First-principles data

Calculations on SrZrO3 in Pnma with r2SCAN+rVV10 yield a formation energy of -3.7 eV per atom. When it is measured, the formation enthalpy is -1767.3 kJ/mol (298 K).
Calculations on SrAu2P4 in Fddd with r²SCAN yield a calculated band gap of 0.2 eV.
Calculations on MgRuO₄ in P2/c, #13 with r²SCAN yield a density of 4.89 g/cm³, an energy above competing phases of 43 meV/atom and a cohesive energy of 4.83 eV/atom.
With r2SCAN+U, we obtain for BaMn(AsO4)2 in C2/m a density of 4.65 g/cm³ and an energy above competing phases of 3 meV/atom.
Calculations on La16RhSi11 in P-4 with r²SCAN yield a formation energy of -0.7 eV per atom.
With r²SCAN, we obtain for Fe6NiGaN2 in Fm-3m a magnetic moment of 1.5 μB per atom.
Calculations on Y₄PtS₂ in Cmcm, #63 with r2SCAN+rVV10 (remark: the magnetic order is undecided) yield a magnetic moment of 0.1 μB per atom.
Calculations on WO(SO₄)₂ in P2₁/c, #14 with r2SCAN+rVV10 yield an elongation of the equilibrium shape of 1.39, a flatness of the equilibrium shape of 3.36, a share of the equilibrium shape on its main form of face of 45 %, a mean surface energy of the equilibrium shape of 0.26 J/m² and a formation energy of a 5 nm particle of -1.557 eV per atom.